First-principles data

When the band of the Si-Cl stretch of Cl bonded to Si (one mode per cell) at the reacting site before the step SiH2Cl* → SiH* + HCl(g) (at two bonded surface atoms (Si-SiH2Cl and Si-H)) on otherwise H-covered Si(110) (1.3 nm² cell) is calculated with DFT-PBEsol, the average length of the bonds undergoing the stretching vibration is 2.073 Å.